The (11-2) surface of VFe3Si2 in C2/m was studied in r2SCAN meta-GGA, where its electron work function equals 4.67 eV.
Within r2SCAN meta-GGA, the (210) surface of Pd2In in Pnma is found to have an electron work function of 4.56 eV.
The (110) surface of TaNi2 in I4/mmm (no spin) was studied in r2SCAN meta-GGA, where its electron work function equals 4.81 eV.
the Ti4AgIn (151) surface in Cmmm, No. 65 was studied in r2SCAN meta-GGA, where its electron work function equals 4.20 eV.
the Th5Ge4Se (011) surface in Immm, No. 71 was studied in r2SCAN meta-GGA, where its electron work function equals 3.34 eV.
The (010) surface of Ca3Au2Ge3 in Cmcm was studied in r2SCAN meta-GGA, where its electron work function equals 3.02 eV.
the Y3Pt4Ge6 (014) surface in P2_1/m, No. 11 was studied in r2SCAN meta-GGA, where its electron work function equals 4.20 eV.
the MoGeAs (10-1) surface in C2/m, No. 12 was studied in r2SCAN meta-GGA, where its electron work function equals 4.76 eV.
The (013) surface of HfVMo in Imma was studied in r2SCAN meta-GGA, where its electron work function equals 3.91 eV.
Within r2SCAN meta-GGA, the L21 Pd2ZrAl (211) surface is found to have an electron work function of 3.85 eV.
Within r2SCAN meta-GGA, the CaGdPd2As2 (0001) surface in P6_3/mmc, No. 194 is found to have an electron work function of 1.87 eV.
Within r2SCAN meta-GGA, the MnP-type palladium monosilicide (011) surface is found to have an electron work function of 4.80 eV.